DFT results

Q: What does LAK on r2SCAN geometries give for SiGe (F-43m) with 6.25% of the Si atoms replaced by Sb (1.5×10²¹ cm⁻³) (ordered-alloy model without spin-orbit coupling, periodic arrangement of neutral dopant atoms, undoped bulk r2SCAN cell dimensions) (remark: the same calculation in HSE06 missed its lab check)?
A: The theoretical shift in band-gap energy when the undoped host is given as many electrons, balanced by a uniform positive background charge is -0.008 eV.

Task: estimate the PBEsol ΔSCF on r2SCAN+rVV10 geometries result for a surface O atom (bonded to 4 Zn; 2.6 Å below the surface's top heavy atom; one of 4 alike) of fluorinated wurtzite ZnO(10-10), with 11.9 F per nm² (remark: its lab check passed, but had no case like this; the surface is metastable, as it has a lower form).
Answer: O 1s core-electron binding energy (CEBE) relative to vacuum after calibration to a single measured line 537.06 eV and O 1s relative binding energy (substrate line set to zero) -0.14 eV